clean Ge(100)-p(2×2) with buckled dimers, surface Ge atom (bonded to 3 Ge, and to Si of the adsorbate; 0.5 Å below the adsorbate-free surface's top heavy atom; one of 2 alike) beside the adsorbed product of the step Si2Cl6 → SiCl3* + SiCl3* (SiCl3 = trichlorosilyl), surface coverage 0.78 nm⁻² / r2SCAN ΔSCF on r2SCAN+rVV10 geometries (remark: its lab check passed, but had no case like this; a 3p hole stands in for the 3d one; the product may have lower forms) / core-level Ge 3d5/2 binding energy (from the vacuum level of the adsorbate-free surface, calibrated to one measured line) 33.86 eV / core-level Ge 3d5/2 binding-energy shift (relative to the substrate's own line) 0.06 eV / initial-state part of the Ge 3d5/2 shift (relative to the substrate's own line) -0.05 eV / final-state (screening) part of the Ge 3d5/2 shift (relative to the substrate's own line) 0.11 eV